First-principles data

rhombohedral Co3TeO8 (space group R-3m) was studied in r2SCAN+U+rVV10, where its exfoliation energy equals 22.0 meV/Å², its E_exf equals 53 meV/atom, its exfoliation energy relative to a lower-energy bulk stacking equals 22.5 meV/Å² and its Φ_monolayer equals 7.70 eV.
the monoclinic Ag(NH3)Br(010) surface (space group P2_1/m) (top layer H, then AgNHBr) was studied in r2SCAN+rVV10, where its surface energy γ equals 0.23 J/m^2.
Within DFT-HSE06, a (010) slab of open-framework Si (Si24) (top layer Si, then Si, from the bulk band edges) is found to have an electron affinity χ of 3.89 eV. Measurements on Si (diamond, Fd-3m) find an electron affinity of 4.05 eV (300 K).
Sn on In's site in InGaN2 (space group Pmc21) was studied in DFT-HSE06, where its charge-state transition level (+/0) referenced to the VBM equals 1.57 eV and its charge-state transition level (+/0) under the CBM equals 0.01 eV.
Within DFT-HSE06, a Ga substitutional on Hf neighboring an Y substitutional on Hf (Ga_Hf–Y_Hf) in monoclinic ordered Hf0.5Zr0.5O2 (space group Pc) (chemically ordered alloy) (remark: some electrons of Ga_Hf–Y_Hf(-4) may be the host's own; the host may rearrange around Ga_Hf–Y_Hf(-4)) is found to have a total magnetization for charge state q = -4 of 0 μ_B.
Migration of the Pd interstitial in rhombohedral LiTaO3 (space group R3c) (q = +2, unpaired electrons: 2) was studied in DFT-HSE06 (remark: If the spin changes on the way, to 0 unpaired electrons, the barrier in r2SCAN could be as low as 1.75 eV; If the spin changes on the way, to 0 unpaired electrons, the barrier in HSE06 could be as low as 1.71 eV), where its barrier to long-range migration in three dimensions equals 2.32 eV.
the orthorhombic YCuO3(100) surface (space group Pnma) (top layer 2 O, then Y, from the bulk band edges) was studied in DFT-HSE06, where its ionization energy equals 6.94 eV.
A Li vacancy (V_Li) in monoclinic Li3SbO4 (space group P2/c) (2f position, fractional coordinates 0.5, 0.89, 0.25) was studied in DFT-HSE06 (remark: further charges may be stable), where its charge-state transition level (0/-) referenced to the VBM equals 1.00 eV and its charge-state transition level (0/-) under the CBM equals 4.15 eV.
the triclinic PdAuF5(01-1) surface (space group P-1) (top layer F, then F and PdAuF) was studied in DFT-r2SCAN, where its directionally averaged tensile surface stress equals 0.5 N/m.
Within r2SCAN+rVV10, the hexagonal CaCuBi(10-10) surface (space group P6_3/mmc) (top layer Cu (out of CuBi), then Bi (out of CuBi) and 2 Ca) is found to have a surface energy γ of 0.94 J/m^2.
Within r2SCAN+rVV10, monoclinic TiNbSe4 (space group P2/m) is found to have a layer thickness between outermost atomic planes of 3.21 angstrom, a relaxation strain of the exfoliated layer of 0.0 %, a d_interlayer (bulk) of 6.37 angstrom and a shortest interatomic distance between layers of 3.74 angstrom.
Within DFT-HSE06, interstitial H in perovskite KMgF3 (space group Pm-3m) (remark: further charges may be stable) is found to have a charge-state transition level (+/-) referenced to the VBM of 6.61 eV and a charge-state transition level (+/-) under the CBM of 3.00 eV.
Within r2SCAN+rVV10, monoclinic C2H3KS3 (space group P2_1/c) is found to have a layer thickness between outermost atomic planes of 9.21 angstrom, a d_interlayer (bulk) of 7.55 angstrom and a shortest interatomic distance between layers of 2.62 angstrom.
The (111) surface of C9H7BrCuN3O2 (space group P-1) (ending in OH2 (out of C4O2H4) over C4OH2 (out of C4O2H4) and CuC4N2H, from the bulk band edges) was studied in DFT-HSE06, where its electron affinity χ equals 3.03 eV.
Sn on Ba's site in Ba5SnTe6 (space group C2/m) (site 4g at 0 0.33 0, in the growth that favours it most) was studied in r2SCAN+rVV10 with HSE06 band edges (remark: further charges may be stable), where its defect formation energy of the +1 charge state for E_F at the valence band edge equals -0.25 eV and its defect formation energy of the 0 charge state for E_F at the valence band edge equals 0.15 eV.
The (011) surface of Sr7Mn4O12 (space group P21/c) (ending in half a plane of O over O) was studied in r2SCAN+U, where its surface energy γ equals 1.10 J/m^2.
Within r2SCAN with HSE06 band edges, an Al substitutional on Mg (Al_Mg) in orthorhombic MgPd2PtO6 (space group Cmmm) (μ_i fixed by the host's decomposition phases) is found to have a defect formation energy at mid-gap of 1.99 eV.
Within DFT-HSE06, a Sn substitutional on Hf neighboring interstitial N (Sn_Hf–N_i) in monoclinic HfO2 (space group P2_1/c) (remark: Sn_Hf–N_i(+5) may not be converged) is found to have a total magnetization for charge state q = +5 of 0 μ_B.
A neutral U vacancy (V_U) in rhombohedral RbUO2(NO3)3 (space group R-3c) (uranium-rich environment) was studied in DFT-r2SCAN, where its formation energy of the unrelaxed defect equals 21.29 eV and its change in net magnetic moment equals 0.0 μ_B.
Within DFT-r2SCAN, a dilute Pt dopant in hexagonal Ca5Ir3O12 (space group P-62m) (remark: it replaces Ir; with a chemical potential of -1.1 eV for the replaced atom) is found to have a solution energy referenced to the solute's elemental chemical potential of -0.66 eV.
Within r2SCAN+rVV10, the orthorhombic Sn(SCN)F(001) surface (space group Pnma) (top layer S, then SnC, from the bulk band edges) is found to have an electron affinity χ of 2.94 eV.
Migration of the vanadium interstitial in wurtzite ZnO (q = +2, unpaired electrons: 3) was studied in RPA+ on HSE06's orbitals (remark: In r2SCAN a form with the displaced host atom further from the guest, or the host further rearranged, lies up to 0.2 eV below the lowest compact form; At the lowest form or the saddle a carrier is only weakly bound, and spreads over much of the supercell; In earlier runs, with structures that HSE06 relaxed itself, its barrier was 1.11 eV, so r2SCAN's may not suit this or the later methods; HSE06's gap at that k-point is only 0.49 eV in one structure, and the RPA is unsure at small gaps; HSE06's own value at that k-point differs by 0.69 eV from that with the cell's usual sampling, so the defect's levels disperse or its state differs; The program warned of gap_may_close; this method missed its lab check), where its migration energy within the (0 0 1) plane equals 0.78 eV.
Within DFT-r2SCAN, the hexagonal DyCuGe(10-12) surface (space group P6_3mc) (top layer Cu, then Ge and 2 Dy) is found to have a vacuum work function of 3.54 eV.
Within DFT-r2SCAN, Co migration by the interstitial mechanism in ZnS (zinc-blende, charge +1, unpaired electrons: 2) (remark: this method missed its lab check) is found to have an E_mig for diffusion in three dimensions of 0.59 eV.
BaY2O4 (space group Fd-3m) was studied in DFT-r2SCAN, where its formation energy relative to the convex hull equals 31 meV/atom, its E_coh equals 6.65 eV/atom and its density equals 5.10 g/cc.
A Se substitutional on As (Se_As) in orthorhombic Ca3AsN (space group Pnma) was studied in DFT-HSE06 (remark: further charges may be stable), where its charge-state transition level (+/0) referenced to the VBM equals 1.70 eV and its charge-state transition level (+/0) under the CBM equals 0.00 eV.
A N substitutional on O neighboring a Sc substitutional on Zr (N_O–Sc_Zr) in m-ZrO2 was studied in DFT-HSE06 (remark: another spin is within 0.1 eV), where its total magnetization for charge state q = +2 equals 0 μ_B.
Within DFT-r2SCAN, the (110) surface of LaPd (space group Cmcm) (ending in La over Pd) is found to have a directionally averaged tensile surface stress of 1.2 N/m.
the L12 FePd3(110) surface (space group Pm-3m) (top layer FePd, then 2 Pd and, on the other side, top layer 2 Pd, then FePd) was studied in DFT-r2SCAN, where its mean surface energy γ equals 1.86 J/m^2 and its average isotropic surface stress (positive = tensile) equals 1.3 N/m.
Within r2SCAN+rVV10 with HSE06 band edges, an O substitutional on Bi (O_Bi) in monoclinic Ca2BiF (space group P2_1/c) (defect formation energy minimized over growth conditions) is found to have a defect formation energy at mid-gap of 2.37 eV.
Within r2SCAN+rVV10, the triclinic TlBi2Cl7(100) surface (space group P-1) (top layer Cl, then Tl and Cl, from the bulk band edges) is found to have an electron affinity χ of 3.48 eV.
Within DFT-r2SCAN, the cubic Cu6GaO8(100) surface (space group Fm-3m) (top layer a half-occupied layer of Cu2Ga, then 2 O) is found to have a directionally averaged tensile surface stress of -0.3 N/m.